Computed values

BaCa2Sn4 [No. 71] by r²SCAN => near-Fermi-level density of states (DOS, window half-width ≈ 0.2 eV) 0.405 states/eV per atom, VRH shear modulus G 20.10 GPa, Young's modulus E in the Hill approximation 51.06 GPa, polycrystalline Poisson's ratio ν (Hill average) 0.270, speed of sound (longitudinal, polycrystalline) 3.572 km s⁻¹, polycrystalline shear wave velocity 2.005 km s⁻¹
NbVO5 [No. 129] by HSE06 => calculated lowest direct bandgap 3.048 eV
Ag4Cd2SnGeS8 [No. 6] by r²SCAN => cell volume per atom 23.8 A^3/atom
Cs2LiYI6 [No. 225], uniaxial strain ∥ [110]: +1% by MS-PBEl => strain energy 0.283 meV per atom, longitudinal stress in uniaxial tension (+) or compression (−) 0.135 GPa
Zr4Rh4Sb3As [No. 215] by HSE06 => cell volume per atom 20.0 A^3/atom
Mo4CrW5Co2 [No. 12] by PET-OMat-S (machine-learned potential) => cell volume per atom 15.2 A^3/atom
KInF3 [No. 148] by SevenNet-l3i5 (machine-learned potential) => enthalpy of formation -2.55 eV per atom
Ru2CoPt4Al [No. 123] by PBEsol (remark: not the ground state) => cell volume per atom 13.9 A^3/atom
CsScS2 [R-3m] by HSE06 => enthalpy of formation -1.87 eV per atom
TiPd3Au2 [No. 65] by HISS => cell volume per atom 15.6 A^3/atom
V2Cu [No. 164] by PET-OMat-S (machine-learned potential) (remark: without LO-TO splitting) => ω_max(Γ) 259 1/cm
C10H10O4S2 [No. 2] by HSE06+BSE => binding energy of the lowest Q = 0 exciton 1.336 eV, photon energy of the first optically allowed exciton resonance 3.104 eV, real part of the complex refractive index at 589 nm with excitonic effects 1.971
La6HfNbBi10 [No. 162] by PET-OMAD-S (machine-learned potential) => bulk modulus B 53 GPa
C4H5N2O3P [P21/c], at 1 GPa by M05-2X => calculated energy band gap 6.94 eV
Ag2CdGeS4 [No. 121] by PET-MAD-S 1.6 (machine-learned potential) => bulk modulus B 56 GPa
Fe4Sb5O13 [No. 2] by PBEsol (remark: not the ground state) => magnetic moment 0.86 Bohr magnetons per atom
La2Cu4P3 [No. 119] by HSE06 => calculated energy band gap 0.00 eV
RuF2Cl2 [No. 65] by rVV10+SOC (remark: not the ground state) => largest local magnetic moment (spin contribution) 1.475 μB, maximum absolute site-resolved orbital moment m_orb 0.032 μB
La4RuAg2 [No. 12], under 6 GPa by HSEsol+SOC => calculated energy band gap 0.00 eV
Ti4NiRh [No. 123] by PBEsol => cell volume per atom 14.5 A^3/atom
V6Cu3Ag [Amm2], +1% biaxial strain in the (100) plane by PBEsol => cell volume per atom 13.1 A^3/atom
CaSn2Se3 [No. 164] by B3LYP => onset energy of strong light absorption (abs. coeff. 10/μm) 2.585 eV, reflectance R at λ = 589 nm 34.27 %, 589 nm refractive index 3.822, extinction coefficient κ (λ = 589 nm) 0.081, 193 nm refractive index 1.060, extinction coefficient κ (λ = 193 nm) 2.071
BaLuCuS3 [No. 63] by r²SCAN => ρ 5.823 g/cm3, mean NN distance 2.521 Å, lattice parameter a 3.964 Å, unit-cell edge length b 13.49 Å, lattice parameter c 10.06 Å, mean distance d_avg of the 6 nearest atoms from the Lu site 2.696 Å
Co3AuNi4 [Cm] by HSE06 (remark: doubtful: it includes the strain energy of another functional's geometry) => enthalpy of formation 0.01 eV per atom
MnPt2Se6 [No. 12], AFM, alternating (001) planes by rev-vdW-DF2 => magnetic moment 0.00 Bohr magnetons per atom
Ge8Si7C [No. 160] by AK13 => calculated energy band gap 0.00 eV
IrPtNi3Al5 [No. 99], biaxially strained by +1.2% in the (001) plane by SevenNet-l3i5 (machine-learned potential) => strain energy 0.810 meV per atom, mean biaxial stress (tension positive) 0.807 GPa
Fe3Pt4Si [I4/mmm] by r²SCAN => polycrystalline shear wave velocity 2.167 km s⁻¹, Debye temperature from elastic wave velocities 302.3 K
Ga3AlSe2S2 [P3m1], -1.2% uniaxial strain along [1-100] by HSEsol => calculated lowest direct bandgap 2.581 eV
Ba2Sr2SnS5 [P1], P1 order with 44% unlike pairs by PET-OMat-S (machine-learned potential) => enthalpy of formation -1.77 eV per atom
MnCo5Ga4 [No. 123] by PBEsol => bulk modulus B 201 GPa
ScAuSn [No. 194] by HSEsol (remark: doubtful: it includes the strain energy of another functional's geometry) => total-energy difference E − E_P-62m 66.47 meV per atom